Computed values

crystal	system	method	remark	result
GaSb (space group F-43m) doped with Si to 1.1×10²¹ cm⁻³ (6.25% substitution of Ga)	periodic array of neutral dopants, at the undoped r2SCAN+rVV10 lattice, no spin-orbit coupling	LAK on r²SCAN geometries	the same calculation in HSE06 missed its lab check	theoretical ΔEg (undoped host, same electron density, jellium background) -0.008 eV
Te-site-doped ZnTe (F-43m) with 5.6×10²⁰ As atoms per cm³ (3.12% of that sublattice)	periodic array of neutral dopants, at the undoped r2SCAN+rVV10 lattice, no spin-orbit coupling	r²SCAN	the same calculation in HSE06 missed its lab check	theoretical shift in band-gap energy when the undoped host is given as many holes, balanced by a uniform negative background charge 0.010 eV; shift of the absorption edge to higher energy in the dopant-free host with the same number of holes in jellium 0.300 eV; Drude effective mass of the pure host with as many valence-band holes on a homogeneous negative background 0.525 m₀; unscreened plasma energy of the pristine host with as many holes and a uniform compensating background charge 1.21 eV